Compound	Space group	System	Method	Remark	Result
pyrite-type NiS2	Pa-3	neutral Ni vacancy, 24-atom cell	GGA-PBE	-	electronic density of states near the Fermi level (within about 0.4 eV) 0.676 states/eV per atom
α-O4Sr2V	I4/mmm	Bi_V, 1 out of 5	r2SCAN+rVV10	-	electronic density of states near the Fermi level (within about 0.4 eV) 0.201 states/eV per atom; DOS spin polarization near EF 87.30 %; total spin moment per cell 3.001 Bohr magnetons; largest single-site spin moment (m_max) 0.584 Bohr magnetons
As2Nb3P2Ta	Pmm2	-	GGA-PBEsol	-	electronic density of states near the Fermi level (within about 0.4 eV) 0.254 states/eV per atom
1T-lithium titanium disulfide	P-3m1	neutral V_S, supercell of 36 atoms	GGA-PBEsol	-	electronic density of states near the Fermi level (within about 0.4 eV) 0.461 states/eV per atom
lutetium nickel borocarbide (LuNi2B2C)	I4/mmm	N_B, N doping level: 25%	GGA-PBEsol	doubtful: the average over energy may be far from the value at the Fermi level itself, and can even change the other way	electronic density of states near the Fermi level (within about 0.4 eV) 0.443 states/eV per atom
CSi6Sn	P-42m	-	GGA-PBEsol	-	electronic density of states near the Fermi level (within about 0.4 eV) 0.211 states/eV per atom
C5Hf2NbTa2	C2/m	B_C (next to 1 Hf, 2 Nb and 3 Ta), 1 out of 15	GGA-PBEsol	-	electronic density of states near the Fermi level (within about 0.4 eV) 0.284 states/eV per atom
Ta2Si	I4/mcm	Sc substituting for Ta, 1 in 16	r²SCAN	-	electronic density of states near the Fermi level (within about 0.4 eV) 0.541 states/eV per atom
C4Ta3Ti	Pmmm	Nb_Ta (site 2 of 2), 1 out of 12	GGA-PBE	-	electronic density of states near the Fermi level (within about 0.4 eV) 0.311 states/eV per atom
Sn2GeSi	P3m1	-	GGA-PBE	doubtful	electronic density of states near the Fermi level (within about 0.4 eV) 0.118 states/eV per atom
AgCu4Rh3	P3m1	-	DFT-LDA	-	electronic density of states near the Fermi level (within about 0.4 eV) 0.867 states/eV per atom
rocksalt zirconium nitride	-	O_N, 1 out of 16	GGA-PBEsol	-	electronic density of states near the Fermi level (within about 0.4 eV) 0.314 states/eV per atom
SeTe3W2	Pm	-	r²SCAN	-	electronic density of states near the Fermi level (within about 0.4 eV) 0.241 states/eV per atom
actinium nitride (AcN)	P63mc	-	r2SCAN+D3(BJ)	-	electronic density of states near the Fermi level (within about 0.4 eV) 0.047 states/eV per atom
α′-CoFe	-	Zn_Co, 1 out of 16	GGA-PBE	doubtful	electronic density of states near the Fermi level (within about 0.4 eV) 0.728 states/eV per atom; DOS spin polarization near EF -56.75 %
CGe6Si5	P3m1	neutral Ge_Si (site 5 of 5), supercell of 36 atoms	GFN1-xTB (tight binding)	-	electronic density of states near the Fermi level (within about 0.4 eV) 0.160 states/eV per atom
Hf4N5Nb	R-3m	Ta_Hf (site 1 of 2), Ta doping level: 8.33%	r²SCAN	-	electronic density of states near the Fermi level (within about 0.4 eV) 0.281 states/eV per atom
MoS4Ti	P-6m2	neutral Ti_i, supercell of 24 atoms	optB88-vdW	-	electronic density of states near the Fermi level (within about 0.4 eV) 0.430 states/eV per atom
full-Heusler AlFe2V	-	neutral vanadium on the iron site, supercell of 32 atoms	GGA-PBEsol	-	electronic density of states near the Fermi level (within about 0.4 eV) 0.415 states/eV per atom; DOS spin polarization near EF -8.39 %; total spin moment per cell 2.818 Bohr magnetons; largest single-site spin moment (m_max) 1.179 Bohr magnetons
CGe3Si2	P3m1	As_Ge (next to 3 Ge and 1 Si), 1 out of 12	GGA-PBEsol	-	electronic density of states near the Fermi level (within about 0.4 eV) 0.146 states/eV per atom
Co3NiSi8	Cmmm	Au_Co (site 1 of 2), 1 out of 6	DFT-LDA	-	electronic density of states near the Fermi level (within about 0.4 eV) 0.209 states/eV per atom
scandium nitride (ScN)	I4/mmm	biaxially strained by -1% in the (001) plane	GGA-PBEsol	-	electronic density of states near the Fermi level (within about 0.4 eV) 0.040 states/eV per atom
Ta3Al5	Pmmm	neutral Ta vacancy (next to 10 Al and 2 Ta), 32-atom cell	r²SCAN	-	electronic density of states near the Fermi level (within about 0.4 eV) 0.416 states/eV per atom
CoNi3Si8	Pmmm	-	GGA-PBE	-	electronic density of states near the Fermi level (within about 0.4 eV) 0.209 states/eV per atom
MoO6Sr2Ti	I4/m	-	DFT-LDA	-	electronic density of states near the Fermi level (within about 0.4 eV) 0.305 states/eV per atom
Cd13K	Fm-3c	In_Cd (12-fold site), 1 out of 26	RPBE	doubtful: the k-mesh, or the interpolation on it, may be too coarse	electronic density of states near the Fermi level (within about 0.4 eV) 0.216 states/eV per atom
Al2AsP	P-3m1	-	GGA-PBE	-	electronic density of states near the Fermi level (within about 0.4 eV) 0.195 states/eV per atom
AlCuMoNi	Pmmm	Ga_Al, Ga doping level: 12.5%	GGA-PBEsol	-	electronic density of states near the Fermi level (within about 0.4 eV) 0.959 states/eV per atom
C3NbTaV	P3m1	neutral C_i, supercell of 24 atoms	GGA-PBE	-	electronic density of states near the Fermi level (within about 0.4 eV) 0.357 states/eV per atom
cubic Laves phase CaNi2	-	-	GGA-PBE	-	electronic density of states near the Fermi level (within about 0.4 eV) 0.806 states/eV per atom
HfO6RuSr2	I4/m	N_O (4-fold site), N doping level: 16.7%	GGA-PBEsol	-	electronic density of states near the Fermi level (within about 0.4 eV) 0.421 states/eV per atom; DOS spin polarization near EF 10.24 %; total spin moment per cell 1.39 Bohr magnetons; largest single-site spin moment (m_max) 0.767 Bohr magnetons
WC-type MoN	P-6m2	-	DFT-LDA	-	electronic density of states near the Fermi level (within about 0.4 eV) 0.521 states/eV per atom